First-principles data

* β-Ga<sub>2</sub>O<sub>3</sub>(010), hydroxylated, terminal OH 5.8 nm⁻², bridging OH 5.8 nm⁻², reaction O-Sn(iPr)(NMe2)2* + H2O → O-Sn(iPr)(NMe2)(OH)* + HNMe2 (co-reactant's ligand exchange; following O-H* + Sn(iPr)(NMe2)3 → O-Sn(iPr)(NMe2)2* + HNMe2; the grafted Sn is bonded to one O and two OH of the surface), 1.37 nm² cell: r2SCAN+rVV10 (remark: this method missed its lab check on barriers; a barrierless path may exist; a higher saddle may lie on the way; other bonds change too; the barrier may be largely the molecule's release from another site; the path ends above the lowest product, and the step's own rise may be far lower; the reference surface relaxed to a lower form) overall barrier (largest rise from any state to a later one, desorption included) 1.38 eV
* LaF3(0001), ligand transfer F* + NbCl5 → Cl* + NbFCl4, which hands Cl to a top La atom (originally bonded to 9 F), 1.33 nm² cell: RPBE//r2SCAN+rVV10 (remark: r2SCAN+rVV10 missed its lab check on barriers; a higher saddle may lie on the way; a lower path may exist; a more strongly bound state lies off this path) overall barrier (largest rise from any state to a later one, desorption included) 1.12 eV
* hydrogen diffusion from below toward the Ru(10-10) surface, the most weakly bound atom of an adsorbed layer of 14.4 H atoms/nm² (10 per cell), with the others left on the surface, from its most stable site 2.15 to 4.3 Å deep to that up to 2.15 Å deep: BEEF-vdW on rescaled rev-vdW-DF2 geometries (remark: not checked against measurements) overall barrier (without zero-point energy) 0.75 eV
* inward diffusion of H at the Si-terminated hexagonal MoSi<sub>2</sub>(10-11) surface, the most weakly bound atom of an adsorbed layer of 9.8 H atoms/nm² (7 per cell), with the others left on the surface, from its most stable site on the surface to that up to 2.15 Å deep: r2SCAN+rVV10 on rescaled rev-vdW-DF2 geometries (remark: not checked against measurements) overall barrier (without zero-point energy) 1.36 eV
* outward diffusion of N at the Si-terminated C49-TiSi<sub>2</sub>(021) surface, axes a < c < b, the most weakly bound atom of an adsorbed layer of 9.8 N atoms/nm² (8 per cell), with the others left on the surface, from its most stable site up to 2.37 Å deep to that on the surface: r2SCAN+rVV10 on rescaled rev-vdW-DF2 geometries (remark: not checked against measurements; the real surface would probably be partly covered by its own adatoms; the layer reconstructs the surface, and other reconstructions may be lower; a whole plane shifted sideways, so it may depend on the slab's size; a lower route may have been missed; the highest saddle may be that of a move along the surface) overall barrier (without zero-point energy) 0.71 eV
* out-diffusion of O at the γ-TiAl(110) surface terminated by Al, indices of the four-atom cell, the most weakly bound atom of an adsorbed layer of 10.2 O atoms/nm² (7 per cell), with the others left on the surface, from its most stable site 2.15 to 5 Å deep to that up to 2.15 Å deep: r2SCAN+rVV10 on rescaled rev-vdW-DF2 geometries (remark: not checked against measurements; the slab may have a lower magnetic state) overall barrier (without zero-point energy) 1.05 eV
* inward hopping of N atoms at the TiSi(210) surface with Si/Ti termination, axes b < c < a, the most weakly bound atom of an adsorbed layer of 10.3 N atoms/nm² (10 per cell), with the others left on the surface, from its most stable site up to 2.15 Å deep to that 2.15 to 4.3 Å deep: r2SCAN+rVV10 on rescaled rev-vdW-DF2 geometries (remark: not checked against measurements; the layer reconstructs the surface, and other reconstructions may be lower) overall barrier (without zero-point energy) 2.10 eV
* inward diffusion of N at the Pt(111) surface, the most weakly bound atom of an adsorbed layer of 10.6 N atoms/nm² (5 per cell), with the others left on the surface, from its most stable site up to 2.15 Å deep to that 2.15 to 4.3 Å deep: rev-vdW-DF2 (remark: not checked against measurements) overall barrier (without zero-point energy) 1.15 eV, zero-point correction to the barrier -0.05 eV, rate prefactor (300 °C) 1.1e+13 s⁻¹
* Re(0001) with 8.6 F/nm² on the terrace, etch step *ReF4 + *F → ReF5(g) (the Re is an adatom, and takes F from the terrace), 1.05 nm² cell: rev-vdW-DF2//r2SCAN+rVV10 (remark: not checked against measurements; the open-shell product is less sure; the reference surface relaxed to a lower form; the surface rearranged as it relaxed) overall barrier (largest rise from any state to a later one, desorption included) 3.04 eV
* F-terminated α-Al<sub>2</sub>O<sub>3</sub>(0001) (10.2 F/nm²), ligand transfer F* + Sn(acac)2 → acac* + SnF(acac), which hands acac to a top Al atom (originally bonded to 2 O and 2 F), 1.37 nm² cell: RPBE//r2SCAN+rVV10 (remark: r2SCAN+rVV10 missed its lab check on barriers; a lower path may exist; a more strongly bound state lies off this path; the saddle covers only part of the step; the saddle may be that of another motion; the starting site has a lower form) overall barrier (largest rise from any state to a later one, desorption included) 0.64 eV
* ScF3(100) at its sixfold site, ligand transfer F* + SiCl4 → Cl* + SiFCl3, which hands Cl to a top Sc atom (originally bonded to 6 F), 1.62 nm² cell: RPBE//r2SCAN+rVV10 (remark: r2SCAN+rVV10 missed its lab check on barriers; a more strongly bound state lies off this path) overall barrier (largest rise from any state to a later one, desorption included) 1.17 eV
* RuAl(110), terrace coverage 1.0 Cl/nm², etch step *Ru + *Cl → RuCl(g) (the Ru is an adatom, and takes Cl from the terrace), 1.00 nm² cell: rev-vdW-DF2//r2SCAN+rVV10 (remark: not checked against measurements; its electronic state is in doubt; r2SCAN+rVV10's magnetism here may be an artefact; the open-shell product is less sure) overall barrier (largest rise from any state to a later one, desorption included) 5.74 eV
* H-covered GaN(0001)-2×2 with N adatoms, reaction NH2(g) + H* → NH3(g) (abstraction by a radical) at a surface N adatom, 1.05 nm² cell: rev-vdW-DF2//r2SCAN+rVV10 (remark: r2SCAN+rVV10 missed its lab check on barriers; the products lie above the transition state; the saddle covers only part of the step; the saddle may be that of another motion; the surface has already gained unpaired spins) overall barrier (largest rise from any state to a later one, desorption included) 1.61 eV
* hydroxylated m-ZrO<sub>2</sub>(-111) with 4.5 bridging OH per nm², reaction O-H* + Zr(OtBu)4 → O-Zr(OtBu)3* + tBuOH (first ligand exchange), 1.33 nm² cell: RPBE//r2SCAN+rVV10 (remark: r2SCAN+rVV10 missed its lab check on barriers; the path ends above the lowest product, and the step's own rise may be far lower) overall barrier (largest rise from any state to a later one, desorption included) 2.43 eV
* chlorine ingress at the (111) face of copper, 2.0 Cl atoms/nm², from its most stable site on the surface to that 2.15 to 4.3 Å deep: BEEF-vdW on rescaled rev-vdW-DF2 geometries (remark: not checked against measurements; a whole plane shifted sideways, so it may depend on the slab's size; the saddle leads to a state with a displaced host atom) overall barrier (without zero-point energy) 4.47 eV
* (10-10) surface of fluorinated wurtzite-type ZnO, 11.9 F atoms/nm², ligand transfer F* + BF2Cl → Cl* + BF3, which hands Cl to a top Zn atom (originally bonded to 4 F and 1 O), 1.34 nm² cell: RPBE//r2SCAN+rVV10 (remark: r2SCAN+rVV10 missed its lab check on barriers; no saddle was found; the barrier from the intact adsorbed state is unknown; the surface is metastable, as it has a lower form) overall barrier (largest rise from any state to a later one, desorption included) 0.00 eV
* hydroxylated monoclinic HfO2(-111), with 2.3 terminal OH and 2.3 bridging OH per nm², reaction (O)2Hf(NEtMe)2* + H2O → (O)2Hf(NEtMe)(OH)* + HNEtMe (co-reactant's ligand exchange; following O-H* + Hf(NEtMe)4 → O-Hf(NEtMe)3* + HNEtMe and then O-H* + O-Hf(NEtMe)3* → (O)2Hf(NEtMe)2* + HNEtMe; the grafted Hf is bonded to three O of the surface), 1.31 nm² cell: r2SCAN+rVV10 (remark: this method missed its lab check on barriers; the path ends above the lowest product, and the step's own rise may be far lower) overall barrier (largest rise from any state to a later one, desorption included) 1.44 eV
* hydroxylated rutile SnO<sub>2</sub>(110) with terminal OH at 4.7 nm⁻² and bridging OH at 4.7 nm⁻², reaction O-H* + Hf(NMe2)4 → O-Hf(NMe2)3* + HNMe2 (first ligand exchange), 1.29 nm² cell: RPBE//r2SCAN+rVV10 (remark: r2SCAN+rVV10 missed its lab check on barriers; charge probably enters the slab's conduction band, so it's sensitive to the k-mesh and method; no saddle was found; sensitive to the slab's thickness) overall barrier (largest rise from any state to a later one, desorption included) 0.04 eV
* outward diffusion of S at the ferromagnetic Ni(100) surface, 1.8 S atoms/nm², from its most stable site 2.15 to 4.3 Å deep to that on the surface: rev-vdW-DF2 (remark: not checked against measurements; a host atom moved far off its site; the saddle leads to a state with a displaced host atom) overall barrier (without zero-point energy) 0.01 eV
* inward diffusion of F at the Al/Ir-terminated IrAl(110) surface, the most weakly bound atom of an adsorbed layer of 5.9 F atoms/nm² (3 per cell), with the others left on the surface, from its most stable site on the surface to that up to 2.15 Å deep: rev-vdW-DF2 (remark: not checked against measurements; a whole plane shifted sideways, so it may depend on the slab's size; the saddle leads to a state with another adatom moved) overall barrier (without zero-point energy) 4.95 eV, zero-point correction to the barrier 0.01 eV, rate prefactor (300 °C) 3.3e+11 s⁻¹
* clean InP(110), etch step *In + *PH2 + HF(g) → *In-F + PH3(g) (HF turning PH2 into PH3; once the site has reacted with 2 HF), 1.47 nm² cell: r2SCAN+rVV10 (remark: not checked against measurements; a better way to the gas may need less; a higher saddle may lie on the way; the saddle covers only a later part of the step) overall barrier (largest rise from any state to a later one, desorption included) 1.24 eV
* Cl/α-cristobalite SiO<sub>2</sub>(101) at a coverage of 4.9 nm⁻², etch step (*O)3SiCl + HF(g) + HF(g) → (*O)2SiClF + *OH + HF(g) (HF breaking the Si-O back bond, with a second HF as the proton's relay), 1.63 nm² cell: r2SCAN+rVV10 (remark: this method missed its lab check on barriers; a better way to the gas may need less) overall barrier (largest rise from any state to a later one, desorption included) 1.16 eV
* hydroxylated (111) surface of bixbyite-type In<sub>2</sub>O<sub>3</sub>, bearing 3.4 bridging OH groups per square nanometre, reaction O-H* + Hf(NEtMe)4 → O-Hf(NEtMe)3* + HNEtMe (first ligand exchange), 1.78 nm² cell: rev-vdW-DF2//r2SCAN+rVV10 (remark: r2SCAN+rVV10 missed its lab check on barriers; a barrierless path may exist; the path ends above the lowest product, and the step's own rise may be far lower) overall barrier (largest rise from any state to a later one, desorption included) 1.03 eV
* otherwise hydrogen-covered InN(0001) surface, reaction SiH3* + H* → SiH4(g) (recombinative desorption) at two neighbouring top atoms (In-SiH3 and In-H), H on three top atoms in four, 1.30 nm² cell: HSE06-D3(BJ)//r2SCAN+rVV10 (remark: r2SCAN+rVV10 missed its lab check on barriers) overall barrier (largest rise from any state to a later one, desorption included) 1.41 eV